Computed values

According to HSE06, a (10-2) slab of CoB2S4O16 (space group P21/c) (top layer a half-occupied layer of O, then a half-occupied layer of O and S, from the bulk band edges) has a conduction band minimum below the vacuum level of 4.66 eV.
At the r2SCAN level, a (10-1) slab of calcium oxide CaO2 (space group C2/c) (top layer O, then Ca, from the bulk band edges) shows a conduction band minimum below the vacuum level of 1.62 eV.
At the r2SCAN level, a (01-1) slab of In2O5P (space group P-1) (top layer O, then O, from the bulk band edges) shows a conduction band minimum below the vacuum level of 4.15 eV.
At the HSE06 level, the (011) surface of SbO2 (space group Pnna) (ending in 0.5 O (out of 2 O) over half a plane of Sb, 1.5 O (out of 2 O) and Sb, from the bulk band edges) shows a conduction band minimum below the vacuum level of 5.04 eV.
At the HSE06 level, a (21-1) slab of lanthanum yttrium oxide La3Y13O24 (space group C2) (top layer 2 O, then O, from the bulk band edges) shows a conduction band minimum below the vacuum level of 1.26 eV.
At the HSE06 level, a (10-10) slab of silver fluoride AgF (space group P63/mmc) (top layer Ag, then 2 F, from the bulk band edges) shows a conduction band minimum below the vacuum level of 5.52 eV.
At the HSE06 level, a (001) slab of thenardite-type Ag2SO4 (top layer 2 O, then Ag2S, from the bulk band edges) shows a conduction band minimum below the vacuum level of 4.11 eV.
At the HSE06 level, a (001) slab of FeS6F2 (space group P-1) (top layer F, then Fe, from the bulk band edges) shows a conduction band minimum below the vacuum level of 3.96 eV.
At the r2SCAN level, a (100) slab of ScCaS2F (space group P4/nmm) (top layer ScCaS2F, then ScCaS2F, from the bulk band edges) shows a conduction band minimum below the vacuum level of 5.96 eV.
At the HSE06 level, a (001) slab of K2S2O8 (space group P-1) (top layer O, then O and K, from the bulk band edges) shows a conduction band minimum below the vacuum level of 1.86 eV.
According to r2SCAN, a (101) slab of chalcopyrite GaAgSe2 (top layer Se, then Ga, from the bulk band edges) has a conduction band minimum below the vacuum level of 4.87 eV.
According to r2SCAN, the (120) surface of Zn2SnGeN4 (space group Pmn21) (ending in ZnN over Sn, N and ZnN, from the bulk band edges) has a conduction band minimum below the vacuum level of 4.14 eV.
At the r2SCAN level, a (110) slab of monoclinic wolframite-type WCuO4 (space group P2/c) (top layer O, then O, from the bulk band edges) shows a conduction band minimum below the vacuum level of 6.76 eV.
At the r2SCAN+U+rVV10 level, the (1-10) surface of CoC8O4F4·4H2O (space group P-1) (ending in half a plane of O over H, from the bulk band edges) shows a conduction band minimum below the vacuum level of 2.96 eV.
At the HSE06 level, a (001) slab of strontium platinum sulfide SrPt2S4 (space group P21/m) (top layer a half-occupied layer of Sr2S2, then S, from the bulk band edges) shows a conduction band minimum below the vacuum level of 2.07 eV.
At the r2SCAN level, the (001) surface of Sr(AsF6)F (space group P-1) (ending in F over F, from the bulk band edges) shows a conduction band minimum below the vacuum level of 4.15 eV.